DFT results

Calculations on cyclo[CCCCHCH] adsorbed on Sc/Si-terminated ScSi(010) (axes c < a < b) with r²SCAN+rVV10//rev-vdW-DF2 (remark: the same calculation in rev-vdW-DF2 missed its lab check) yield a formation energy ΔE$_{f}$ with respect to gaseous CH$_{4}$ and H$_{2}$ of 6.70 eV.
Calculations on CH3CH2O adsorbed on Cu(111) with RPBE//rev-vdW-DF2 (remark: the same calculation in rev-vdW-DF2 missed its lab check) yield a ΔE$_{form}$ with CH$_{4}$, H$_{2}$O and H$_{2}$ gases as the energy reference of 2.38 eV.
Calculations on N on O's site in amorphous In-Ga-Zn oxide (In:Ga:Zn = 3:1:2) (at an O site originally bonded to Ga at 1.85 Å, Zn at 2.02 Å, Zn at 2.05 Å, In at 2.11 Å, Fermi level at the conduction band minimum, against ½N2 and ½O2) with DD-PBE0 (remark: a learned potential made the glass; not checked against measurements, and a related check on crystals missed; a single hole may be bound too weakly; one site in one model) yield an E^f (q = 0) of 4.92 eV.
With r²SCAN, we obtain for O-site F in amorphous In-Zn mixed oxide ([In]:[Zn] = 1:2) (at an O site originally bonded to Zn at 1.93 Å, Zn at 2.07 Å, Zn at 2.07 Å, Zn at 2.15 Å, Zn at 2.16 Å, Fermi level at the conduction band minimum, against ½F2 and ½O2) (remark: a learned potential made the glass; not checked against measurements; one site in one model) an E^f (q = +1) of -1.35 eV.
Calculations on O_i in amorphous InGaZnO$_{4}$ generated with a cooling rate of 3 K/ps (at a site where it rests at charge 0 as a peroxide ion, with O bonded to Ga at 1.93 Å, Ga at 1.94 Å, and O bonded to In at 2.25 Å, Zn at 2.38 Å, Fermi level at the conduction band minimum, against ½O2) with HSE06 (remark: a learned potential made the glass; not checked against measurements, and a related check on crystals missed; a single hole may be bound too weakly; one site in one model) yield an E^f (q = -1) of 0.49 eV.
Calculations on adsorbed CH$_{3}$CO on Mo(111) with r²SCAN+rVV10//rev-vdW-DF2 (remark: the same calculation in rev-vdW-DF2 missed its lab check) yield a ΔE$_{form}$ with CH$_{4}$, H$_{2}$O and H$_{2}$ gases as the energy reference of 1.27 eV.
With r²SCAN+rVV10//rev-vdW-DF2, we obtain for CN adsorbed on the Al-terminated Al$_{3}$Ti(110) surface (remark: the same calculation in rev-vdW-DF2 missed its lab check) a ΔE$_{form}$ with CH$_{4}$, NH$_{3}$ and H$_{2}$ gases as the energy reference of 2.39 eV.
With rev-vdW-DF2, we obtain for SiH on F-precovered Ru(0001) (11.8 F/nm²) (1.02 nm² cell) (remark: this method missed its lab check on clean surfaces; an adsorbed state may be short-lived) a formation energy ΔE$_{f}$ with respect to gaseous SiH$_{4}$ and H$_{2}$ of -0.45 eV and a change in adsorption energy relative to the clean surface (positive = weaker binding) of 1.19 eV.
With r²SCAN, we obtain for O-site N in amorphous In-Ga mixed oxide ([In]:[Ga] = 1:2) (at an O site originally bonded to Ga at 1.79 Å, Ga at 1.83 Å, Fermi level at the conduction band minimum, against ½N2 and ½O2) (remark: a learned potential made the glass; not checked against measurements, and a related check on crystals missed; one site in one model) an E^f (q = +1) of 5.38 eV and an E^f (q = -1) of 3.83 eV.
With HSE06, we obtain for the F_O defect in a-In-Ga-Zn-O with a cation ratio of In:Ga:Zn = 3:2:1 (at an O site originally bonded to Ga at 1.88 Å, Zn at 1.98 Å, In at 2.36 Å, In at 2.58 Å, Fermi level at the conduction band minimum, against ½F2 and ½O2) (remark: a learned potential made the glass; not checked against measurements; one site in one model) an E^f (q = +1) of -0.82 eV.
Calculations on Cl interstitial in amorphous In-Ga-Zn-O (In:Ga:Zn = 3:1:1) (at a site where it rests at charge -1 as a chloride ion, with Cl bonded to In at 2.62 Å, In at 2.80 Å, Fermi level at the conduction band minimum, against ½Cl2) with HISS (remark: a learned potential made the glass; not checked against measurements; one site in one model) yield an E^f (q = -1) of -0.92 eV.
With r²SCAN+rVV10//rev-vdW-DF2, we obtain for Zn(acac) adsorbed on Ir(111) (acac: acetylacetonate) (remark: the same calculation in rev-vdW-DF2 missed its lab check) a formation energy ΔE$_{f}$ with respect to solid zinc and gaseous CH$_{4}$, H$_{2}$O and H$_{2}$ of 3.62 eV.
Calculations on interstitial F in amorphous In-Ga oxide (In:Ga = 2:1) (at a site where it rests at charge -1 as a fluoride ion, with F bonded to Ga at 1.98 Å, In at 2.30 Å, Fermi level at the conduction band minimum, against ½F2) with HSE06 (relaxed in HSE06) (remark: a learned potential made the glass; not checked against measurements; one site in one model; the glass itself moved as HSE06 relaxed it) yield an E^f (q = -1) of -2.83 eV.
Calculations on the N_O defect in a-In-Ga-Zn-O with a cation ratio of In:Ga:Zn = 1:4:1 (at an O site originally bonded to Zn at 1.96 Å, Zn at 1.98 Å, Ga at 2.02 Å, In at 2.17 Å, Fermi level at the conduction band minimum, against ½N2 and ½O2) with HISS (remark: a learned potential made the glass; not checked against measurements, and a related check on crystals missed; a single hole may be bound too weakly; one site in one model) yield an E^f (q = 0) of 5.05 eV.
Calculations on the N_O defect in a-In-Ga-Zn-O with a cation ratio of In:Ga:Zn = 4:2:3 (at an O site originally bonded to Zn at 1.94 Å, In at 2.12 Å, In at 2.24 Å, In at 2.28 Å, Fermi level at the conduction band minimum, against ½N2 and ½O2) with HSE06 (relaxed in HSE06) (remark: a learned potential made the glass; not checked against measurements, and a related check on crystals missed; one site in one model) yield an E^f (q = +1) of 5.45 eV, an E^f (q = 0) of 4.81 eV and an E^f (q = -1) of 3.81 eV.
Calculations on Al(N(CH3)3) adsorbed on Al-terminated γ-TiAl(110) with RPBE//rev-vdW-DF2 (remark: the same calculation in rev-vdW-DF2 missed its lab check) yield a formation energy ΔE$_{f}$ with respect to solid aluminum and gaseous CH$_{4}$, NH$_{3}$ and H$_{2}$ of 2.84 eV.
With r²SCAN, we obtain for Cl interstitial in amorphous In-Ga-Zn-O (In:Ga:Zn = 1:3:6) (at a site where it rests at charge -1 as a chloride ion, with Cl bonded to Ga at 2.49 Å, Zn at 2.53 Å, Zn at 2.70 Å, Fermi level at the conduction band minimum, against ½Cl2) (remark: a learned potential made the glass; not checked against measurements; one site in one model) an E^f (q = -1) of -1.08 eV.
Calculations on SiN(C(CH3)(NCH3))(CH3) adsorbed on Si-terminated CoSi2(111) with rev-vdW-DF2 (remark: this method missed its lab check) yield a formation energy w.r.t. CH$_{4}$(g) + NH$_{3}$(g) + SiH$_{4}$(g) + H$_{2}$(g) of 2.27 eV.
With r²SCAN+rVV10//rev-vdW-DF2, we obtain for SiClF$_{2}$ adsorbed on the Si-terminated Mo$_{3}$Si(110) surface (remark: the same calculation in rev-vdW-DF2 missed its lab check) a formation energy w.r.t. HF(g) + SiH$_{4}$(g) + HCl(g) + H$_{2}$(g) of -4.62 eV.
With optB88-vdW//rev-vdW-DF2, we obtain for CH$_{3}$NC(CH$_{3}$)NCH on Al/Rh-terminated RhAl(110) (remark: the same calculation in rev-vdW-DF2 missed its lab check) a ΔE$_{form}$ with CH$_{4}$, NH$_{3}$ and H$_{2}$ gases as the energy reference of 4.09 eV.
Calculations on Al(C$_{2}$H$_{5}$)$_{3}$Cl on Al/Ir-terminated IrAl(110) with optB88-vdW//rev-vdW-DF2 (remark: the same calculation in rev-vdW-DF2 missed its lab check; a bond is so stretched that an adsorbate may be little more than its pieces; some starts fell apart, so it may be short-lived) yield a formation energy ΔE$_{f}$ with respect to solid aluminum and gaseous CH$_{4}$, HCl and H$_{2}$ of 1.37 eV.
With HISS, we obtain for self-trapped holes (a peroxide at charge +2) in amorphous Ga-Zn oxide (Ga:Zn = 5:1) (on atoms within a few Å of an O site at the top of the valence band, originally bonded to Ga at 1.88 Å, Ga at 1.91 Å, Zn at 1.92 Å, Fermi level at the conduction band minimum, against the perfect film) (remark: a learned potential made the glass; not checked against measurements, and a related check on crystals missed; one site in one model) an E^f (q = +2) of 6.11 eV.
Calculations on Mo(NH$_{2}$)Cl$_{5}$* on the Mo/N-terminated β-Mo$_{2}$N(001) surface with optB88-vdW//rev-vdW-DF2 (remark: the same calculation in rev-vdW-DF2 missed its lab check) yield a formation energy ΔE$_{f}$ with respect to solid molybdenum and gaseous HCl, NH$_{3}$ and H$_{2}$ of -6.61 eV.
With DD-PBE0, we obtain for (N$_{2}$)_i in a-GaZnO (Ga:Zn = 1:2) (at a site beside a void where it rests at charge 0 as an N2 molecule, with N bonded to no metal, and N bonded to no metal, Fermi level at the conduction band minimum, against N2 gas) (remark: a learned potential made the glass; not checked against measurements; without dispersion; one site in one model; includes a lasting rearrangement of the glass) an E^f (q = 0) of 0.42 eV.